Calculated properties

r²SCAN+rVV10 and r²SCAN gives Ce(SO4)2·4H2O (Fddd) an effective LO phonon energy ħω_LO of 60 meV.
r²SCAN+rVV10 predicts that Rb4CdBr6 (R-3c) has a heat capacity per unit mass at constant volume and 298 K of 0.290 J/g·K.
HSE06+SOC predicts that ScTaCo2Sb2 (Pmn21, orthorhombic) has an undoped electrical conductivity over relaxation time along the a axis at 600 K of 9.5e-05 ×10¹⁸ per Ω m s, an undoped electrical conductivity over relaxation time along the a axis at 900 K of 0.0088 ×10¹⁸ per Ω m s, an intrinsic b-axis conductivity normalised by the relaxation time τ at 600 K of 2.3e-05 ×10¹⁸ per Ω m s, an intrinsic b-axis conductivity normalised by the relaxation time τ at 900 K of 0.0027 ×10¹⁸ per Ω m s, an intrinsic c-axis conductivity per unit relaxation time (σc/τ) at T = 600 K of 7.5e-05 ×10¹⁸ per Ω m s and an intrinsic c-axis conductivity per unit relaxation time (σc/τ) at T = 900 K of 0.0073 ×10¹⁸ per Ω m s.
DFT-r2SCAN gives RbBeF3 (P212121, orthorhombic) a Kurtz–Perry effective second-harmonic generation coefficient dKP of 0.01 pm/V, a largest nonlinear optical coefficient d with fundamental and second harmonic polarised in the same direction of 0.02 pm/V and a Miller's delta of 0.021 pm/V.
DFT-r2SCAN gives MgAs4 (P41212, tetragonal) a Fröhlich coupling constant α for electrons of 0.531, a polaron binding energy E_pol (electron) of 13 meV, an e⁻ polaron eff. mass of 1.3 mₑ, an αh of 0.486, a hole-polaron binding energy Eb of 12 meV and a polaron-renormalized hole effective mass of 1.1 mₑ.
HSE06+SOC predicts that Sr2WN3 (P-1) has a σ/τ (undoped, 900 K) of 0.00037 ×10¹⁸ per Ω m s.
DFT-r2SCAN gives YNi6Si4 (P-6m2, hexagonal) a superconducting transition temperature for μ* = 0.10 of 0.00 K and a superconducting transition temperature for μ* = 0.16 of 0.00 K.
DFT-PBEsol predicts that EuCu4P3 (P4/mmm) has a ρ (I ∥ a) at 300 K of 16 uOhm cm and a c-axis resistivity at 300 K of 17 uOhm cm.